At the transition-state theory on HSE06-D3(BJ)//r²SCAN+rVV10 level, the reaction O-SiH3* + N2H4 → O-SiH2(NHNH2)* + H2 (co-reactant's ligand exchange; following O-H* + SiH3(NiPr2) → O-SiH3* + HNiPr2; the grafted Si is bonded to one O of the surface) on low-cristobalite SiO2(101) with 4.9 single silanol groups per square nanometre (A = 1.63 nm² per surface cell) (remark: r2SCAN+rVV10 missed its lab check on barriers; a higher saddle may lie on the way) shows a common logarithm of the barrier-crossing frequency per free site, in s⁻¹, from the gas at 1 Torr and 100 °C of -6.2, a common logarithm of the barrier-crossing frequency per free site, in s⁻¹, from the gas at 1 Torr and 200 °C of -4.9, a common logarithm of the barrier-crossing frequency per free site, in s⁻¹, from the gas at 1 Torr and 300 °C of -4.0, a common logarithm of the barrier-crossing frequency per free site, in s⁻¹, from the gas at 1 Torr and 400 °C of -3.4, a log₁₀ of the first-order rate constant for reaction from the adsorbed state, in s⁻¹, at 100 °C of -6.1 and a log₁₀ of the first-order rate constant for reaction from the adsorbed state, in s⁻¹, at 200 °C of -2.3. According to transition-state theory on r²SCAN+rVV10, (2,4-dimethylpentadienyl)(ethylcyclopentadienyl)ruthenium adsorbed on a full inhibitor layer of pyridine (bound by pyridine → C5H4N* + ½ H2; 4.5 per nm²) on bare TiN(100) surface (10 Pa gas pressure, 1.78 nm² cell) (remark: not checked against measurements; with estimated vibrations) has a base-10 logarithm of the equilibrium fractional coverage of the intact adsorbate at 250 °C, without reactions of -9.7.